Relaxed structures from a DFT study of As on N's site at the threading screw (c-type) dislocation in AlN (P63mc)

They can include metastable forms and reference structures, such as a clean host or a free molecule. Learned potentials proposed many of the starting structures, and made any amorphous part.

The defect in the dipole's cell (Al336AsN335), relaxed in r2SCAN:
672
Lattice="17.0646 -18.8737 2.4891 20.2065 18.8737 -2.4891 0 0 9.9566" pbc="T T T"
N 26.651 11.688 -1.416
N 17.389 11.663 -1.305
N 15.856 14.317 -1.271
N 20.471 11.689 -1.191
N 23.561 11.698 -1.23
N 18.925 14.398 -1.07
Al 14.233 9.88 -1.001
N 22.02 14.403 -1.032
Al 26.674 9.885 -0.877
Al 15.801 7.216 -0.815
Al 25.11 7.202 -0.762
Al 15.809 12.528 -0.79
N 20.461 17.105 -0.769
Al 17.359 9.873 -0.749
Al 23.564 9.893 -0.69
Al 25.127 12.581 -0.669
Al 17.342 4.5 -0.56
Al 18.901 7.185 -0.646
Al 22.006 7.192 -0.629
Al 20.459 9.884 -0.646
Al 18.912 12.577 -0.6
Al 22.018 12.584 -0.561
Al 20.447 4.495 -0.48
Al 23.559 4.499 -0.549
Al 17.354 15.26 -0.469
Al 20.467 15.274 -0.364
N 34.355 1.806 -0.217
N 4.915 4.511 -0.097
Al 1.804 0.886 0.108
Al 4.902 0.886 0.102
N 31.106 1.806 0.14
N 7.98 4.622 0.105
Al 14.111 -0.923 0.195
Al 26.522 -0.914 0.168
Al 35.955 0.881 0.164
N 9.335 2.081 0.183
N 32.83 4.507 0.227
Al 7.944 0.93 0.259
Al 32.765 0.895 0.32
N 9.599 7.216 0.413
Al 15.766 -3.582 0.49
Al 25.062 -3.589 0.506
Al 6.455 3.6 0.491
N 11.07 -4.503 0.603
Al 29.646 -1.434 0.592
N 11.157 4.509 0.595
N 11.159 9.91 0.563
N 29.766 -4.524 0.727
Al 11.062 1.504 0.679
N 29.703 4.528 0.666
Al 12.667 -3.529 0.825
Al 7.98 6.356 0.817
N 12.708 7.209 0.771
Al 26.596 -6.349 0.914
Al 28.066 -3.767 0.926
Al 31.3 3.561 0.925
Al 9.447 3.777 0.891
N 28.184 7.206 0.87
N 14.258 9.902 0.899
N 12.871 1.964 1.039
N 26.635 9.886 1.023
N 7.987 -4.482 1.061
N 31.431 -1.946 1.138
N 26.572 4.55 1.078
N 14.277 4.554 1.099
N 15.814 7.208 1.084
N 25.065 7.214 1.134
N 17.368 9.887 1.148
N 15.828 12.577 1.103
Al 11.136 -6.286 1.181
N 9.572 -1.731 1.23
N 28.087 1.896 1.154
Al 11.117 6.308 1.177
N 23.539 9.906 1.209
N 25.099 12.601 1.233
Al 9.577 -8.99 1.318
Al 29.74 -6.307 1.31
N 17.338 4.471 1.339
Al 29.778 6.3 1.279
N 18.898 7.179 1.253
N 21.984 7.192 1.271
Al 12.674 9.001 1.335
N 20.453 9.894 1.254
N 18.919 12.599 1.299
N 22.007 12.605 1.338
N 4.912 -4.472 1.356
N 20.43 4.475 1.42
N 23.516 4.496 1.351
N 17.385 15.298 1.424
Al 9.573 -3.614 1.516
N 6.438 -1.771 1.537
N 25.033 1.813 1.505
Al 28.161 3.711 1.533
Al 28.224 8.991 1.463
Al 14.23 11.693 1.501
N 20.47 15.302 1.533
Al 8.024 -6.298 1.554
N 15.762 1.746 1.574
N 21.967 1.777 1.646
Al 12.7 3.683 1.563
Al 14.234 6.343 1.582
Al 26.643 6.336 1.622
Al 15.79 9.002 1.635
Al 31.337 -3.663 1.665
N 3.36 -1.768 1.684
N 34.402 -1.762 1.685
N 18.868 1.768 1.655
Al 25.103 8.999 1.714
Al 26.66 11.657 1.668
Al 17.332 6.293 1.814
Al 23.544 6.307 1.843
Al 18.9 8.981 1.807
Al 22.003 8.992 1.834
Al 17.36 11.67 1.772
Al 23.563 11.689 1.849
Al 15.815 14.35 1.783
Al 6.479 -3.607 1.924
Al 29.494 1.038 1.898
Al 15.766 3.604 1.912
Al 25.085 3.638 1.916
Al 20.442 6.291 1.905
Al 20.46 11.682 1.886
N 17.29 -0.932 1.98
N 20.399 -0.924 1.958
N 23.47 -0.919 1.965
N 26.42 -0.867 2.021
N 1.8 0.926 2.008
N 4.905 0.933 2.008
Al 18.914 14.372 2.009
Al 22.019 14.378 2.046
Al 3.37 -3.599 2.09
N 14.088 -0.978 2.115
N 29.336 -0.662 2.116
N 7.95 0.945 2.124
N 35.949 0.928 2.058
Al 26.556 0.964 2.129
Al 18.876 3.599 2.064
Al 21.983 3.605 2.063
N 18.867 -3.614 2.249
Al 7.889 -0.882 2.233
Al 10.673 -0.707 2.213
Al 14.131 0.945 2.186
N 32.756 0.955 2.228
N 18.868 -14.376 2.345
N 21.98 -3.614 2.26
Al 32.747 -0.965 2.298
Al 4.902 -0.908 2.349
Al 17.307 0.908 2.326
Al 20.419 0.911 2.345
Al 23.518 0.924 2.307
Al 20.465 17.069 2.302
N 15.742 -14.379 2.443
N 20.43 -6.297 2.435
N 15.751 -3.62 2.385
N 25.088 -3.603 2.41
Al 1.808 -0.908 2.396
Al 35.961 -0.912 2.405
N 10.979 1.01 2.446
N 6.474 3.625 2.396
N 17.315 -11.691 2.524
N 20.427 -11.678 2.493
N 18.874 -8.991 2.523
N 17.319 -6.303 2.49
N 23.548 -6.295 2.536
N 23.525 -11.638 2.614
N 15.767 -9.005 2.636
N 21.983 -8.974 2.558
N 14.201 -11.68 2.701
N 25.106 -8.978 2.747
N 14.21 -6.341 2.691
N 12.639 -3.681 2.73
Al 15.734 -1.77 2.722
Al 18.853 -1.784 2.651
Al 21.943 -1.78 2.651
Al 24.987 -1.764 2.731
Al 28.002 -1.652 2.674
Al 3.355 1.783 2.689
N 9.551 3.703 2.75
N 8.025 6.332 2.717
N 26.661 -6.28 2.814
N 28.172 -3.531 2.815
Al 6.437 1.789 2.785
Al 34.39 1.757 2.819
N 31.307 3.699 2.817
Al 17.317 -15.296 2.894
Al 20.422 -15.293 2.868
N 12.646 -8.992 2.889
Al 20.424 -4.479 2.902
Al 18.876 -12.598 3.043
N 11.081 -11.674 2.998
Al 17.325 -4.482 2.961
Al 23.529 -4.475 2.987
Al 4.908 4.488 2.978
Al 14.207 -15.3 3.069
Al 15.773 -12.6 3.147
Al 21.972 -12.583 3.089
Al 17.333 -9.902 3.15
Al 20.428 -9.886 3.113
Al 18.881 -7.186 3.07
Al 21.978 -7.173 3.097
N 11.089 -6.302 3.082
Al 9.491 1.857 3.053
N 11.157 6.282 3.077
Al 23.518 -9.861 3.231
N 9.539 -8.986 3.217
Al 15.791 -7.209 3.194
N 29.78 -6.235 3.211
Al 14.242 -4.541 3.175
Al 7.975 4.528 3.236
N 29.737 6.304 3.179
N 12.713 8.972 3.235
Al 14.231 -9.895 3.331
Al 25.079 -7.176 3.286
Al 26.626 -4.457 3.281
Al 12.725 -1.96 3.318
Al 32.899 4.535 3.278
Al 12.671 -12.587 3.391
N 9.431 -3.72 3.385
Al 31.39 1.961 3.404
N 28.047 3.782 3.408
N 28.195 8.996 3.363
N 14.296 11.649 3.399
Al 26.637 -9.866 3.488
Al 12.682 -7.204 3.479
N 7.964 -6.325 3.455
N 12.666 3.525 3.459
N 14.248 6.271 3.477
N 26.597 6.359 3.522
Al 9.565 7.197 3.483
N 15.819 8.965 3.533
Al 11.126 -9.894 3.625
Al 28.196 -7.165 3.61
N 31.387 -3.543 3.577
N 25.081 9.01 3.613
Al 11.127 9.886 3.642
N 26.643 11.676 3.569
Al 11.105 -4.515 3.669
N 29.62 1.483 3.672
Al 11.072 4.5 3.693
Al 29.749 4.497 3.74
N 17.349 6.263 3.713
N 23.527 6.293 3.746
N 18.917 8.967 3.706
N 22.002 8.988 3.735
N 17.396 11.659 3.667
N 23.559 11.705 3.749
N 15.894 14.343 3.672
Al 9.572 -7.207 3.839
Al 29.743 -4.428 3.807
N 6.438 -3.572 3.834
N 10.967 -1.365 3.807
N 15.781 3.56 3.803
N 25.049 3.61 3.827
N 20.444 6.272 3.804
N 20.474 11.687 3.787
Al 12.663 7.188 3.861
Al 28.216 7.205 3.939
N 18.946 14.386 3.91
N 22.03 14.404 3.946
N 3.352 -3.569 3.989
N 26.514 0.935 3.994
N 18.88 3.57 3.962
N 21.972 3.576 3.964
Al 14.24 9.864 3.981
N 7.91 -0.863 4.079
N 14.119 0.864 4.1
Al 26.666 9.881 4.106
Al 7.976 -4.592 4.178
Al 9.292 -2.053 4.211
N 4.891 -0.873 4.248
N 32.836 -0.873 4.222
N 17.301 0.874 4.219
N 20.416 0.878 4.244
N 23.505 0.885 4.21
Al 27.957 2.073 4.152
Al 14.195 4.484 4.154
Al 26.591 4.614 4.208
Al 15.779 7.181 4.162
Al 25.083 7.232 4.222
Al 17.354 9.864 4.226
Al 15.825 12.537 4.171
N 20.502 17.104 4.203
N 1.808 -0.876 4.293
N 35.981 -0.872 4.295
Al 12.448 1.761 4.255
Al 18.888 7.18 4.33
Al 20.454 9.883 4.332
Al 23.555 9.903 4.29
Al 25.127 12.585 4.31
Al 4.913 -4.5 4.435
Al 17.311 4.488 4.416
Al 23.523 4.518 4.433
Al 21.99 7.198 4.351
Al 18.918 12.569 4.38
Al 22.019 12.586 4.418
N 18.885 -1.814 4.549
Al 20.426 4.496 4.498
Al 17.392 15.257 4.504
Al 31.346 -1.891 4.589
N 15.801 -1.827 4.617
N 21.991 -1.812 4.551
N 25.123 -1.793 4.63
N 3.384 1.811 4.589
Al 15.701 1.8 4.595
Al 25.046 1.853 4.627
Al 20.483 15.274 4.611
Al 6.441 -1.805 4.675
Al 34.413 -1.81 4.707
N 6.521 1.812 4.686
Al 18.855 1.805 4.725
Al 21.966 1.812 4.728
N 34.445 1.814 4.718
N 17.315 -15.263 4.793
N 20.428 -15.26 4.769
N 20.447 -4.499 4.803
Al 3.359 -1.806 4.769
N 18.879 -12.579 4.943
N 17.333 -4.51 4.86
N 23.587 -4.489 4.892
N 9.702 1.859 4.91
N 4.939 4.5 4.88
N 14.197 -15.265 4.964
N 15.763 -12.58 5.047
N 21.989 -12.567 4.99
N 17.331 -9.899 5.05
N 20.44 -9.881 5.014
N 18.888 -7.196 4.97
N 22.003 -7.181 4.999
Al 20.432 -0.884 5.037
N 23.548 -9.868 5.13
N 15.791 -7.231 5.093
N 14.269 -4.619 5.07
As 28.962 -1.458 5.12
Al 17.342 -0.885 5.053
Al 23.528 -0.869 5.053
Al 26.596 -0.735 5.062
Al 1.826 0.886 5.086
Al 4.939 0.883 5.091
Al 36.001 0.882 5.136
N 8.057 4.518 5.126
Al 17.311 -17.094 5.201
N 14.214 -9.881 5.23
N 25.122 -7.189 5.183
N 26.741 -4.49 5.186
N 12.914 -2.079 5.151
Al 14.305 -0.928 5.223
Al 8.132 0.924 5.188
N 31.522 1.995 5.238
N 32.89 4.578 5.18
N 12.657 -12.54 5.284
Al 18.89 -3.581 5.328
Al 21.998 -3.578 5.337
Al 32.955 0.901 5.342
Al 18.875 -14.396 5.423
N 26.671 -9.882 5.386
N 12.653 -7.208 5.381
N 9.61 7.194 5.38
Al 15.772 -14.401 5.521
N 11.094 -9.888 5.526
N 28.249 -7.199 5.51
Al 20.437 -6.277 5.514
Al 15.793 -3.598 5.451
Al 25.125 -3.564 5.503
Al 6.479 3.582 5.485
N 11.158 9.874 5.54
Al 17.333 -11.7 5.601
Al 20.427 -11.686 5.57
Al 18.884 -8.987 5.6
Al 21.979 -8.971 5.638
Al 17.342 -6.289 5.564
Al 23.543 -6.271 5.617
N 11.093 -4.505 5.568
Al 29.778 1.347 5.634
N 11.178 4.502 5.586
N 29.736 4.495 5.646
Al 23.514 -11.665 5.7
Al 15.798 -9.006 5.716
N 9.543 -7.199 5.739
N 29.897 -4.557 5.716
Al 11.189 -1.499 5.655
Al 14.238 -11.678 5.777
Al 25.084 -8.981 5.822
Al 14.271 -6.352 5.785
Al 9.579 3.53 5.812
Al 8.017 6.295 5.787
N 12.705 7.186 5.757
N 28.188 7.208 5.841
Al 26.648 -6.296 5.878
Al 12.803 -3.775 5.859
N 14.269 9.863 5.879
Al 12.682 -8.998 5.967
Al 28.282 -3.715 6.019
N 9.38 -1.959 6.022
N 28.002 1.934 5.986
Al 31.415 3.699 5.962
N 14.265 4.482 6.036
N 26.648 9.904 6.006
Al 11.125 -11.683 6.084
Al 11.135 -6.304 6.147
N 7.974 -4.549 6.082
N 26.602 4.553 6.109
N 15.812 7.177 6.058
N 25.075 7.217 6.121
N 17.379 9.858 6.124
N 15.866 12.509 6.07
N 12.68 1.735 6.199
Al 11.113 6.283 6.167
Al 29.778 6.294 6.239
N 18.904 7.169 6.231
N 20.46 9.888 6.233
N 23.546 9.909 6.189
N 25.112 12.611 6.209
Al 9.578 -8.992 6.295
Al 29.778 -6.332 6.3
N 4.914 -4.466 6.334
N 17.341 4.47 6.318
N 23.533 4.478 6.333
N 21.993 7.186 6.252
Al 12.676 8.979 6.314
N 18.93 12.587 6.281
N 22.016 12.605 6.318
N 20.44 4.47 6.399
Al 28.232 8.995 6.44
N 17.397 15.284 6.411
Al 9.551 -3.679 6.542
N 31.584 -1.816 6.489
N 25.101 1.747 6.532
N 15.811 1.772 6.499
Al 12.678 3.615 6.491
Al 28.188 3.655 6.543
Al 14.23 6.294 6.537
Al 14.254 11.646 6.477
N 20.484 15.302 6.51
Al 8.019 -6.339 6.557
N 34.531 -1.782 6.609
N 6.49 -1.742 6.571
N 18.889 1.768 6.627
N 21.991 1.767 6.629
Al 26.656 6.341 6.616
Al 15.796 8.974 6.61
Al 26.684 11.688 6.646
Al 31.404 -3.683 6.694
N 3.385 -1.763 6.669
Al 25.113 9.007 6.695
Al 17.338 6.287 6.793
Al 23.556 6.297 6.823
Al 18.911 8.968 6.787
Al 22.012 8.989 6.813
Al 17.382 11.633 6.752
Al 23.576 11.693 6.827
Al 15.88 14.246 6.792
Al 6.486 -3.601 6.904
N 20.438 -0.927 6.936
N 23.548 -0.938 6.944
Al 15.774 3.606 6.89
Al 25.109 3.606 6.898
Al 20.449 6.286 6.884
Al 20.472 11.677 6.866
N 26.713 -0.991 7.006
N 17.34 -0.932 6.958
N 1.829 0.928 6.988
N 4.95 0.935 6.987
N 35.996 0.93 7.043
Al 18.885 3.597 7.039
Al 21.996 3.597 7.046
Al 18.933 14.365 6.987
Al 22.034 14.379 7.024
N 17.333 -17.062 7.1
Al 3.379 -3.595 7.072
N 14.301 -0.941 7.087
Al 26.729 0.929 7.143
N 8.157 0.981 7.109
N 18.885 -3.615 7.228
N 21.998 -3.619 7.235
Al 8.122 -0.943 7.178
Al 30.24 -0.735 7.179
Al 11.567 0.721 7.182
Al 14.356 0.885 7.196
N 32.939 0.922 7.214
N 18.882 -14.376 7.323
Al 4.945 -0.905 7.332
Al 33.071 -0.91 7.345
Al 17.347 0.908 7.3
Al 20.44 0.908 7.324
Al 23.552 0.906 7.293
Al 20.492 17.066 7.289
N 15.766 -14.371 7.421
N 20.437 -6.301 7.414
N 15.775 -3.623 7.356
N 25.123 -3.636 7.392
N 11.276 -0.996 7.415
Al 1.839 -0.906 7.376
Al 36.034 -0.911 7.389
N 6.495 3.621 7.381
N 17.324 -11.688 7.502
N 20.437 -11.683 7.472
N 18.88 -8.993 7.501
N 21.99 -8.987 7.537
N 17.328 -6.306 7.465
N 23.552 -6.305 7.516
N 29.881 1.003 7.497
N 23.546 -11.676 7.596
N 15.775 -8.997 7.616
Al 18.887 -1.785 7.632
Al 21.985 -1.786 7.629
N 14.219 -11.657 7.677
N 25.104 -9.006 7.718
N 14.227 -6.328 7.685
N 12.698 -3.698 7.717
Al 15.809 -1.788 7.743
Al 25.103 -1.774 7.689
Al 3.383 1.785 7.664
Al 6.509 1.772 7.72
N 9.608 3.684 7.717
N 8.037 6.34 7.679
Al 20.438 -15.295 7.846
N 26.656 -6.354 7.766
Al 34.45 1.781 7.837
N 31.332 3.66 7.841
Al 17.333 -15.295 7.872
N 12.65 -8.985 7.867
Al 17.34 -4.488 7.936
Al 20.436 -4.482 7.881
N 28.237 -3.781 7.857
Al 14.232 -15.289 8.03
Al 18.884 -12.598 8.022
N 11.091 -11.668 7.986
Al 18.886 -7.189 8.048
N 11.094 -6.277 8.048
Al 23.537 -4.481 7.967
Al 12.758 -1.853 8.019
Al 4.919 4.481 7.96
Al 15.782 -12.593 8.123
Al 21.981 -12.595 8.07
Al 17.338 -9.899 8.13
Al 20.432 -9.891 8.092
Al 21.981 -7.182 8.076
N 11.16 6.302 8.069
N 29.739 6.286 8.14
Al 23.524 -9.889 8.207
N 9.543 -8.97 8.196
Al 15.801 -7.204 8.182
N 29.798 -6.343 8.196
Al 14.272 -4.525 8.202
Al 31.335 1.818 8.166
Al 8.004 4.54 8.166
N 12.711 8.984 8.213
Al 14.239 -9.881 8.311
Al 25.071 -7.212 8.259
Al 26.602 -4.565 8.26
Al 28.184 -1.994 8.264
Al 9.518 1.961 8.305
Al 32.912 4.507 8.292
N 28.199 8.986 8.34
Al 12.7 -12.551 8.375
N 9.585 -3.519 8.44
N 28.192 3.554 8.442
N 12.818 3.723 8.361
N 14.288 6.327 8.438
N 14.27 11.668 8.379
Al 26.633 -9.893 8.464
Al 12.686 -7.194 8.453
N 8.004 -6.268 8.452
N 31.463 -3.805 8.539
N 26.64 6.296 8.508
Al 9.566 7.199 8.467
N 15.824 8.99 8.511
Al 11.128 -9.885 8.606
Al 28.187 -7.211 8.592
N 25.096 8.993 8.591
Al 11.122 9.884 8.62
Al 11.178 -4.497 8.666
Al 11.144 4.513 8.652
Al 29.796 4.5 8.728
N 17.361 6.275 8.695
N 23.546 6.277 8.721
N 18.921 8.97 8.687
N 22.008 8.983 8.713
Al 9.59 -7.189 8.83
Al 29.788 -4.567 8.796
N 6.47 -3.557 8.795
N 29.924 -1.442 8.76
N 11.278 1.372 8.782
N 15.813 3.574 8.8
N 25.088 3.567 8.788
N 20.455 6.271 8.783
Al 12.679 7.204 8.827
N 18.901 3.571 8.938
N 21.994 3.572 8.943
Al 28.23 7.194 8.927
N 3.372 -3.568 8.97
N 26.703 0.838 9.048
N 14.336 0.866 9.044
Al 8.058 -4.483 9.136
N 8.133 -0.861 9.092
Al 9.805 -1.76 9.246
N 4.948 -0.871 9.225
N 32.99 -0.883 9.192
N 17.358 0.875 9.199
N 20.443 0.877 9.222
N 23.548 0.873 9.185
Al 28.33 1.808 9.208
Al 12.955 2.054 9.183
Al 26.664 4.511 9.153
Al 14.276 4.592 9.152
Al 31.599 -2.082 9.261
N 1.832 -0.877 9.275
N 36.013 -0.88 9.289
Al 4.944 -4.489 9.41
N 18.852 -1.813 9.531
N 21.954 -1.818 9.524
Al 6.55 -1.798 9.59
N 15.72 -1.812 9.644
N 25.022 -1.836 9.577
N 3.355 1.814 9.564
N 6.444 1.829 9.616
Al 15.809 1.807 9.635
Al 25.137 1.811 9.568
N 20.441 -15.259 9.745
Al 3.396 -1.803 9.74
Al 34.47 -1.82 9.749
Al 18.893 1.807 9.711
Al 22.001 1.808 9.703
N 17.327 -15.26 9.772
N 17.303 -4.503 9.839
N 20.422 -4.501 9.781
N 14.215 -15.259 9.935
N 18.88 -12.576 9.922
N 18.873 -7.193 9.95
N 23.533 -4.51 9.867
N 12.54 -1.859 9.876
N 15.765 -12.574 10.024
N 21.991 -12.574 9.97
N 17.323 -9.89 10.029
N 20.433 -9.884 9.992
N 21.985 -7.19 9.976
Al 17.302 -0.882 10.042
Al 20.409 -0.885 10.014
Al 23.492 -0.882 10.02
N 23.537 -9.881 10.105
N 15.764 -7.202 10.078
N 26.584 -4.63 10.144
N 14.187 -4.518 10.093
N 27.901 -2.1 10.107
Al 17.339 -17.089 10.183
N 14.207 -9.881 10.211
N 25.084 -7.232 10.159
N 12.66 -12.561 10.275
Al 18.868 -3.58 10.306
Al 21.969 -3.58 10.315
Al 18.883 -14.394 10.401
N 26.664 -9.887 10.366
N 12.638 -7.199 10.351
Al 15.781 -14.393 10.496
Al 20.428 -11.688 10.549
N 11.093 -9.889 10.504
N 28.218 -7.21 10.495
Al 17.328 -6.282 10.547
Al 20.425 -6.278 10.492
Al 17.332 -11.694 10.58
Al 18.879 -8.985 10.579
Al 21.973 -8.977 10.614
Al 23.524 -6.284 10.59
Al 23.517 -11.672 10.671
Al 15.785 -8.991 10.695
N 9.546 -7.192 10.726
Al 14.237 -11.68 10.76
Al 25.069 -9.001 10.802
Al 14.229 -6.298 10.756
Al 12.678 -8.989 10.945
Al 11.125 -11.687 11.055
N 17.301 -17.064 12.084
